Simulation summary

PBEsol on HSE06 geometries predicts that Re on Ti's site in tetragonal SrTiO3 (space group I4/mcm) (charge +2, spin 1/2, about C1 symmetry, nucleus: Sr with 12 O at 2.64 to 2.94 Å, 3.43 Å from the atom with the most spin) (remark: some of the distortion may be the host's own; the isotropic part lacks core polarization) has an isotropic ⁸⁷Sr hyperfine coupling a of -0.69 MHz and an axial ⁸⁷Sr hyperfine coupling b (A∥ = a + 2b) of -0.12 MHz.